- H-covered Ge(001)-2×1, reaction SiCl4(g) + H* → SiCl3* + HCl(g) (exchange with a surface group; the two bonds swap partners) at a surface Sn atom next to Ge, 2.56 nm² cell: RPBE//r2SCAN+rVV10 (remark: not checked against measurements) E(separated products) − E(separated reactants) 0.54 eV
- second transition state in the aqueous cleavage of the Ti-N bond of Ti(OH)3-NH2 (a cluster model of the oxidised surface of a nitride of Ti) by H3PO4, 3 further explicit waters, etchant at 1 mol/L, a path on which the metal first binds the new group; at this point: Ti-N breaks and H transfer: ωB97M-V/SMD//B3LYP-D4 Ti–N(leaving group) Wiberg bond index 0.14, IAO charge on the central Ti atom 1.47 e, intrinsic atomic orbital (IAO) charge of the departing nitrogen -0.85 e
- reaction Cu(P(CH3)3)(acac)* + H* → Cu(P(CH3)3)* + Hacac* on Al/Cu-terminated θ-CuAl2(101), Hacac: acetylacetone (enol), acac: acetylacetonate: rev-vdW-DF2 (remark: this method puts whole depositions too far uphill) ΔEr (each adsorbed species calculated separately) -0.15 eV
- a-InZnO (In:Zn = 5:1), In atom (bonded to 5 O; 3.88 Å from the defect) at an O vacancy holding one H (charge +1; as H on metal; the missing O was bonded to 2 In and 1 Zn; nearest metals Zn at 1.9 Å, In at 2.2 Å, In at 2.6 Å, Zn at 2.7 Å and In at 3.3 Å): HSE06 on r2SCAN geometries (remark: such values missed their lab check, which had only other elements; a learned potential made the glass; includes a lasting rearrangement of the glass; the sign means little, as η is near 1) ¹¹⁵In NMR quadrupolar coupling parameter C_Q -205 MHz
- a-InGaO (In:Ga = 2:1), O atom (neighbours Ga at 1.79 Å (which has 4 O), In at 2.04 Å (5 O), In at 2.27 Å (4 O); 3.27 Å from the defect) at an O vacancy (charge 0; the missing O was bonded to 2 In and 1 Ga; nearest metals In at 1.7 Å, In at 1.9 Å, Ga at 2.0 Å, In at 3.6 Å and In at 3.8 Å), 1 eV broadening, energies calibrated against the measured ZnO peak: r2SCAN with a full core hole (remark: such values missed their lab check; a learned potential made the glass) oxygen K-edge photoabsorption onset (defined by σ reaching 0.25 Mb) 531.66 eV, centroid energy of the O K-edge absorption spectrum between 528 and 548 eV 538.58 eV, energy of the 1st of 4 peaks in the oxygen K-edge X-ray absorption spectrum 533.8 eV, energy of the 2nd of 4 maxima in the oxygen K-edge X-ray absorption spectrum 535.5 eV, O K-edge absorption peak energy (3rd of 4 peaks) 537.8 eV, O K-edge XAS peak position (4th of 4 peaks) 544.4 eV
- amorphous SiBCN with 8% H (modelled as Si28B24N54C8H10), reaction Si-N + CH3OH → Si-OCH3 + H-N of one molecule with one Si-N bond, mean over 3 typical bonds: rev-vdW-DF2 on r2SCAN+rVV10 geometries (remark: the same calculation in r2SCAN+rVV10 missed its lab check on reaction energies; the glass is a bond-switching model; this glass's gap and easiest reactions may be those of defects; many such bonds gave no path; at some sites the attacked bond doesn't fully break) reaction energy relative to the gas-phase molecule and the pristine glass (negative = exothermic) 1.72 eV
- the reactant complex of the gas-phase protolysis ScCp2Cl + HCl → ScCpCl2 + CpH, singlet: r2SCAN-D4//ωB97X-D3(BJ) (remark: not checked against measurements) H − H(separated reactants) at 298 K -46.8 kJ mol⁻¹
- an extra Cl atom in amorphous Mo2C, in one cell, at the highest saddle of the easiest endless path, with nearby atoms Mo 2.22, Mo 2.29, Mo 2.29, Mo 2.48, Mo 2.62 Å away, without zero-point energy: r²SCAN (remark: not checked against measurements; a site's energy may be too low, if the glass itself settled; a most stable site has a host atom moved to another place, and a lower one may have been missed; an unconverged hop may be higher; for H in metallic glasses such barriers are mostly above the measured ones; a learned potential made the glass) Ea for diffusion 4.52 eV